Sr2ZrSnO6 (space group P4/mmm) was studied in GGA-PBEsol, where its volume equals 14 Å³ per atom. trigonal Zn3SeTe2 (space group #156) was studied in PBE+D3, where its energy of formation equals -0.6 eV per atom. orthorhombic K3RbSeTe4 (space group #46) was studied in MACE-MPA-0 (machine-learned potential), where its highest zone-centre vibration of the computed cell equals 146.0 cm⁻¹ and its energy relative to the R3m order equals -1.377 meV/atom. Within MACE-MPA-0 (machine-learned potential), orthorhombic PtNiGeSi (space group #31) is found to have a bulk modulus of 145 GPa. Within GGA-PBE, monoclinic SnGeSiN4 (space group #6) ((100)-plane biaxial strain: -1.5%) is found to have a theoretical smallest direct gap of 1.455 eV. monoclinic TaNbW2 intermetallic (space group #12) (C2/m site ordering, fraction of unlike pairs = 44%) was studied in PET-OMAD-S (machine-learned potential), where its volume equals 17 Å³ per atom. Within MACE-MPA-0 (machine-learned potential), orthorhombic Ag9InSnBi intermetallic (space group #38) is found to have a bulk modulus of 65 GPa. rhombohedral GeBi2S2Te2 (space group #166) was studied in rev-vdW-DF2, where its density of states within about 0.2 eV of the Fermi level equals 0.047 states/eV per atom.